DFT results

Crystal, Symmetry, System, Method, Result, experiment
Bi3InSe6, R3m, -, HSE06+D3, "maximum phonon frequency ω_max at Γ (HSE06, no NAC) 199 cm⁻¹; strongest IR line intensity normalized to the sum of all IR intensities, calculated with HSE06 40 %; IR intensity of the strongest mode (HSE06) 1856 km/mol per formula unit; volume-normalised total infrared band strength at the HSE06 level 17.68 km/mol per Å³", -
Au1 I2, "P-1, triclinic", -, r2SCAN, r2SCAN λ_ep at 0.05 e⁻/atom doping 0.484; α²F-weighted log-average phonon energy from r2SCAN with 0.05 excess electrons per atom 5.5 meV; anisotropic T_c at a doping of 0.05 electrons per atom (r2SCAN) 0.7 K; r2SCAN superconducting transition temperature at a doping of 0.05 electrons per atom 0.6 K, -
S1 Sb1 Sc2, "Pnma, orthorhombic", (102) surface plane, r²SCAN+rVV10, E_surf 1.12 J m-2, -
Ge3N4, P31c, -, "Meep, on r²SCAN with the gap of HSE06", flat-lens zone efficiency η under 532 nm illumination 34.2 %, -
Al1 Ca1 Ni2, "Pmma, orthorhombic", -, r2SCAN, V/N 16.8 Å³ per atom, -
Al4 Ti3 Zr1, "P4/mmm, tetragonal", -, r2SCAN, v_F (rms) 3.73 10⁵ m/s; intraband plasma frequency for a-axis polarisation 4.32 eV; plasma frequency along the b axis 4.32 eV; c-axis plasma frequency 3.29 eV, -
Ag1 Pt3 Sr4, "Pmm2, orthorhombic", -, r2SCAN, B_0 50 GPa, -
Ga2GeO5, Pnnm, temperature: 300, HSE06, HSE06 lattice thermal conductivity κ_lat in the c direction at 300 K from the phonon Boltzmann equation 5.30 W m-1 K-1, -
Bi1 Cu7 O12, "Im-3, cubic", -, r²SCAN+U, V/N 9.7 Å³ per atom, -
Cu2 Ge1 Hg1 S3 Te1, "Cm, monoclinic", -, r2SCAN, "max. principal κ_L (300 K, BTE, r2SCAN) 1.45 W m-1 K-1", -
Ra1 Se3 V1, "Cmc21, orthorhombic", (010) surface plane, r2SCAN, E_surf 0.32 J m-2, -
Ga4 Ge1 Sb2 Se1, "I-42m, tetragonal", -, r²SCAN+rVV10, shear modulus μ 35 GPa; elastic modulus (E) 87 GPa, -
Cd2 Hg2 Te5 Zn1, "I-4m2, tetragonal", -, r2SCAN, shear modulus μ 15 GPa; elastic modulus (E) 41 GPa, -
Si3 Ti3 V2, "P63/mcm, hexagonal", -, r2SCAN, magnetic moment 0.00 μB per atom, -
CaSb2Te4, R-3m, -, "AMSET without the carriers' screening of phonons (r²SCAN's bands fitted to HSE06's, with spin-orbit coupling)", "μ_h (AMSET, 600 K) 24 cm²/(V s); maximum p-type power factor at 600 K from AMSET 4.1 μW/(cm K²); S (AMSET, p = 10¹⁹ cm⁻³, T = 600 K) 281 μV K⁻¹; p-type zT_max at 600 K for an assumed κ_lat 0.21; AMSET hole mobility along the second-best axis at 600 K 31 cm²/(V s); hole POP scattering rate at 600 K (undoped crystal) 138.3 per ps", -
KNaSO4, P3m1, -, r²SCAN+rVV10, formation energy -2.04 eV per atom, -
Hf2 Na6 O7, "C2/c, monoclinic", -, r2SCAN, B_0 86 GPa, -
B1 Se3 Y4, "Cmmm, orthorhombic", -, r²SCAN+rVV10, mass density 5.48 g cm⁻³; E_hull (compound itself excluded from the hull) 12 meV per atom; atomization energy per atom 5.69 eV per atom; total DOS at the Fermi energy 0.24 per eV per atom, -
tetragonal cesium azide, -, -, r2SCAN, mass density 3.32 g cm⁻³; E_hull (compound itself excluded from the hull) -14 meV per atom; atomization energy per atom 3.95 eV per atom, density 3.5 g/cm³ (approximate)
Hf2 N2 Y1, "Immm, orthorhombic", (105) surface plane, r2SCAN, E_surf 1.65 J m-2, -
Ag1 In3 Sb2 Te2, "P-4m2, tetragonal", -, Boltzmann equation in the hybrid HSE06, "ratio of coherences' conductivity κ_C to total lattice thermal conductivity at 300 K (Boltzmann equation, HSE06) 2.09 %; mean relative phonon linewidth at 300 K (HSE06) 2.5 %", -
Fe10OF19, Amm2, -, r²SCAN+U, shear modulus μ 33 GPa; elastic modulus (E) 91 GPa, -
As4 Ga4 Hg1 Se1, "R3m, rhombohedral", -, r2SCAN, shear modulus μ 38 GPa; elastic modulus (E) 97 GPa, -
Ba4ZrTi3O12, I4mm, -, "G0W0 from r²SCAN, with spin-orbit coupling where it matters, at 300 K", G0W0 electron density-of-states effective mass 1.13 m_0, -